crystal	space group	method	remark	volume per atom [Å3/atom]
Cr2FeCoAl8	I4/mmm	PET-OMat-S (machine-learned potential)	not the ground state	14